Simulation summary

LDA gives CuO2 (R-3m) (remark: without LO-TO splitting) a highest zone-center phonon frequency of 503 cm⁻¹.
Measurements on V2C (P-3m1) find a = 2.9, c = 4.587 Å (Mo2C type). r²SCAN predicts that V2C (P-3m1) has a mean distance to the nearest neighbour of 2.021 Å, a lattice constant a of 2.880 Å, a lattice constant c of 4.502 Å and a mean distance from the V site to its 3 nearest neighbours of 2.021 Å.